Simulation summary

[r2SCAN+U] monoclinic Zn2CoMnO4 (Pm, #6): K0 = 140 GPa
[r2SCAN meta-GGA] rhombohedral ordered Ga0.8Al0.2As (R3m, #160): formation energy = -0.49 eV atom⁻¹
[r2SCAN meta-GGA] triclinic BaMnSbSe4 (P-1, #2): mass density = 4.54 g/cc, energy above the lowest-energy combination of other phases = 109 meV per atom, energy of cohesion = 3.55 eV atom⁻¹
[r2SCAN meta-GGA] orthorhombic YVCo3 (Pmmn, #59): magnetic moment = 0.00 Bohr magnetons per atom
[r2SCAN+U] orthorhombic HfTi3O5 (Imm2, #44): average volume per atom = 12.4 A^3/atom
[r2SCAN+rVV10] rock salt zirconium monoxide (Fm-3m, #225): calculated band gap Eg = 0.00 eV
[r2SCAN meta-GGA] tetragonal ordered PbZr0.5Ti0.5O3 (I4mm, #107): mass density = 7.94 g/cc, energy above the lowest-energy combination of other phases = 31 meV per atom, energy of cohesion = 5.92 eV atom⁻¹
[PBEsol+DMFT at 600 K with a fixed double counting] LuRu3B2 (P6/mmm), double counting: fixed, kelvin: 600: magnetic-ion share of the DMFT DOS at the gap edge where that share is smaller (0 if gapless or if a wide band sets the gap) = 0.00 %
[r2SCAN meta-GGA] orthorhombic Co2GaB (Amm2, #38): average volume per atom = 9.9 A^3/atom
[r2SCAN meta-GGA] monoclinic Cu2RhO2F (P2/m, #10): magnetic moment = 0.00 Bohr magnetons per atom
[r2SCAN meta-GGA] orthorhombic Ba2Sb2Te5 (P21212, #18): magnetic moment = 0.00 Bohr magnetons per atom
[r2SCAN meta-GGA] cubic ordered Ba1.5Sr0.5AlOsO6 (Pn-3m, #224): K0 = 182 GPa
[r2SCAN+rVV10] trigonal Pd2SnBi2 (P-3m1, #164): formation energy = -0.23 eV atom⁻¹
[r2SCAN meta-GGA] Mn2PtAl (I4/mmm): average volume per atom = 14.7 A^3/atom
[r2SCAN meta-GGA] trigonal Sr4O3 (P-3m1, #164): formation energy = -2.50 eV atom⁻¹
[r2SCAN+rVV10] Rb3SmSb2 (Ibam), no spin: formation energy = -0.77 eV atom⁻¹